{"formula": "gas-phase reaction GeCl3(NEt2) → GeCl2(NEt2) + Cl", "xc": "ωB97M-V//PBE0-D3(BJ)", "bond dissociation enthalpy at 298 K [kJ/mol]": 368.1, "Gibbs energy of reaction at 298 K and 1 bar [kJ/mol]": 325, "Gibbs energy of reaction at 500 K and 1 bar [kJ/mol]": 296, "Gibbs energy of reaction at 700 K and 1 bar [kJ/mol]": 266}
{"formula": "amorphous In-Ga oxide (In:Ga = 1:1)", "case": "In atom (neighbours O at 2.04, 2.05, 2.10 and 2.28 Å; nearest metal Ga at 3.07 Å; 2.33 Å from the defect) at an O vacancy holding one H (charge 0; as H on metal; the missing O was bonded to 3 In and 1 Ga; nearest metals In at 1.6 Å, Ga at 2.2 Å, In at 2.3 Å, In at 3.3 Å and Ga at 3.6 Å)", "xc": "HSE06 on r2SCAN geometries", "remark": "not checked against measurements; a learned potential made the glass; this method's Ga and In couplings were 30 to 70% too small in two measured radicals; the isotropic part lacks core polarization; this form is never the stable one in HSE06", "isotropic ¹¹⁵In hyperfine coupling [MHz]": 774, "principal ¹¹⁵In hyperfine value (smallest in size) [MHz]": 723, "principal ¹¹⁵In hyperfine value (middle in size) [MHz]": 727, "principal ¹¹⁵In hyperfine value (largest in size) [MHz]": 872}
{"formula": "buckled-dimer Si0.5Ge0.5(100)p(2×2) surface without adsorbates", "case": "reacted H2S (split into SH (on Si) and H (on Ge)), θ = 0.82 nm⁻²", "xc": "r2SCAN on r2SCAN+rVV10 geometries", "remark": "one random arrangement of the alloy; other products may be lower", "shift of the vacuum level by the adsorbate (relative to the adsorbate-free surface) [eV]": 0.00}
{"formula": "reactant complex of the gas-phase protolysis Ir(C2H4)2Cp + HI → Ir(C2H4)2I + CpH", "case": "singlet state", "xc": "ωB97M-V//ωB97X-D3(BJ)", "remark": "not checked against measurements", "enthalpy at 298 K relative to the separated reactants [kJ/mol]": -26.9}